We ran SevenNet-0 (machine-learned potential) on orthorhombic chromium(III) arsenate (Cmcm) (remark: not the ground state) and found that its lowest q = 0 optical phonon frequency ν<sub>opt</sub> (minus sign if imaginary) is 125.8 cm^-1.
When orthorhombic Al8 As7 Bi1 (Pmm2) is calculated with GGA-PBEsol (remark: doubtful), the reciprocal of the direction-averaged inverse hole effective mass is 0.216 mₑ.
We ran GGA-PBE on HfZrO4 (I-4m2) and found that its theoretical band gap is 4.0 eV.
We ran GGA-PBE on NbPtS4 (P2/m) and found that its N(E) within ~0.2 eV of E<sub>F</sub> is 0.607 states/eV per atom.
We ran HSE06@PBE on rhombohedral lutetium oxyfluoride (R-3m) and found that its theoretical minimum direct band gap is 5.554 eV.
We ran GGA-PBE on tetragonal As3 Hg4 Rb1 (P4/mmm) (remark: doubtful) and found that its unit-cell parameter a is 5.247 Å and its cell length c is 8.022 Å.
When rutile stannic oxide (P4<sub>2</sub>/mnm) (+3% biaxial strain in the (001) plane, other dimensions held) is calculated with PBE0, the theoretical minimum direct band gap is 2.561 eV. Experiment gives unstrained SnO2 (P42/mnm) a band gap of 3.5 eV (approximate).
When monoclinic ordered PtSi<sub>0.25</sub>Ge<sub>0.75</sub> (Pm) (+3% biaxial strain in the (100) plane) is calculated with LDA+SOC, the N(E) within ~0.2 eV of E<sub>F</sub> is 0.343 states/eV per atom.